First-principles data

a-InGaO (In:Ga = 1:5), O atom (bonded to 3 Ga; 3.05 Å from the defect) at an O vacancy holding one H (charge -1; as H on metal; the missing O was bonded to 3 Ga; nearest metals Ga at 1.8 Å, Ga at 1.8 Å, Ga at 2.0 Å, Ga at 3.3 Å and Ga at 3.6 Å) by DFT (r2SCAN) (remark: not checked against measurements; a learned potential made the glass; metals trap two of the electrons, and in HSE06 such forms are almost never as stable as charge +1; without the cell's charged background, about 0.2 eV higher per unit of positive charge; with the core hole its sign may differ) -> initial-state ΔBE(O 1s) vs. the O mean in the defect-free film 0.40 eV, O 1s binding energy shift in the initial-state approximation, relative to the same atom without the defect 0.06 eV
amorphous oxide with a metal composition of In:Ga:Zn = 1:4:1, O atom (bonded to 1 In and 2 Ga; 2.58 Å from the defect) at interstitial H (charge -1; as a hydroxyl; nearest metals In at 2.4 Å, Ga at 2.5 Å, Ga at 2.7 Å, In at 2.8 Å and In at 2.8 Å) by DFT (r2SCAN) (remark: not checked against measurements; a learned potential made the glass; metals trap two of the electrons, and in HSE06 such forms are almost never as stable as charge +1; includes a lasting rearrangement of the glass; without the cell's charged background, about 0.2 eV higher per unit of positive charge; with the core hole its sign may differ) -> initial-state ΔBE(O 1s) vs. the O mean in the defect-free film 0.00 eV, O 1s binding energy shift in the initial-state approximation, relative to the same atom without the defect -0.38 eV
amorphous Ga-Zn oxide (Ga:Zn = 1:5), O atom (neighbours Ga at 1.89 Å (which has 4 O), Zn at 2.00 Å (4 O), Zn at 2.03 Å (4 O), Zn at 2.11 Å (5 O)), defect-free, quenched sample 3 by DFT (r2SCAN) (remark: not checked against measurements; a learned potential made the glass) -> initial-state ΔBE(O 1s) vs. the O mean in the defect-free film 0.66 eV
a-InGaO (In:Ga = 3:1), O atom (bonded to 3 In and 1 Ga; 2.90 Å from the defect) at interstitial H (charge -1; as a hydroxyl; nearest metals Ga at 2.3 Å, Ga at 2.4 Å, In at 2.8 Å, In at 3.0 Å and In at 3.1 Å) by DFT (r2SCAN) (remark: not checked against measurements; a learned potential made the glass; it may ionize in a larger cell; metals trap two of the electrons, and in HSE06 such forms are almost never as stable as charge +1; without the cell's charged background, about 0.2 eV higher per unit of positive charge; with the core hole its sign may differ) -> initial-state ΔBE(O 1s) vs. the O mean in the defect-free film 0.36 eV, O 1s binding energy shift in the initial-state approximation, relative to the same atom without the defect 0.06 eV
amorphous Ga-Zn oxide (Ga:Zn = 2:1), O atom (bonded to 3 Ga; 2.39 Å from the defect) at an O vacancy holding one H (charge +1; as H on metal; the missing O was bonded to 2 Ga and 2 Zn; nearest metals Zn at 1.9 Å, Ga at 1.9 Å, Zn at 2.4 Å, Ga at 2.4 Å and Zn at 3.4 Å) by DFT (r2SCAN) (remark: not checked against measurements; a learned potential made the glass; without the cell's charged background, about 0.2 eV higher per unit of positive charge; with the core hole its sign may differ) -> initial-state ΔBE(O 1s) vs. the O mean in the defect-free film -0.28 eV, O 1s binding energy shift in the initial-state approximation, relative to the same atom without the defect 0.41 eV
a-GaZnO (Ga:Zn = 1:1), O atom (of a hydroxyl; neighbours Ga at 1.88 Å (which has 4 O), Ga at 1.90 Å (4 O); H at 1.003 Å; 1.0 Å from the defect) at interstitial H (charge +1; as a hydroxyl; nearest metals Ga at 2.4 Å, Ga at 2.5 Å, Zn at 2.8 Å, Zn at 2.8 Å and Ga at 3.0 Å) by DFT (r2SCAN) (remark: not checked against measurements; a learned potential made the glass; without the cell's charged background, about 0.2 eV higher per unit of positive charge; with the core hole its sign may differ) -> initial-state ΔBE(O 1s) vs. the O mean in the defect-free film 1.42 eV, O 1s binding energy shift in the initial-state approximation, relative to the same atom without the defect 2.26 eV
a-InGaO (In:Ga = 1:1), O atom (neighbours Ga at 1.90 Å (which has 4 O), Ga at 1.96 Å (4 O), In at 2.13 Å (5 O)), pristine structure from quench run 8 by DFT (r2SCAN) (remark: not checked against measurements; a learned potential made the glass) -> initial-state ΔBE(O 1s) vs. the O mean in the defect-free film 0.28 eV
amorphous oxide with a metal composition of In:Ga:Zn = 2:3:1, O atom (neighbours Ga at 1.83 Å (which has 4 O), Ga at 1.87 Å (4 O), In at 2.20 Å (6 O); 3.54 Å from the defect) at interstitial H (charge -1; as H on metal; nearest metals Zn at 1.6 Å, Zn at 1.8 Å, In at 2.6 Å, Ga at 3.1 Å and Ga at 3.4 Å) by DFT (r2SCAN) (remark: not checked against measurements; a learned potential made the glass; usually not the lowest form at this charge; includes a lasting rearrangement of the glass; without the cell's charged background, about 0.2 eV higher per unit of positive charge; with the core hole its sign may differ) -> initial-state ΔBE(O 1s) vs. the O mean in the defect-free film 0.22 eV, O 1s binding energy shift in the initial-state approximation, relative to the same atom without the defect -0.55 eV